Simulation summary

We ran PBEsol on Ti_Sc in Al1 Nb2 Sc1 in #123 (1 out of 8) and found that its DOS near E_F (about ±0.4 eV) is 0.870 states/eV per atom.